First-principles data

1. hexagonal germanium oxide, Ge vacancy defect, charge -1, spin 1/2, about C1 symmetry, nucleus: Ge with 4 O at 1.73 to 1.74 Å, 4.42 Å from the atom with the most spin: HSE06 (remark: this charge is never the stable one; the sign means little, as η is near 1) nuclear quadrupole coupling constant C_Q of ⁷³Ge 8.01 MHz, η 0.99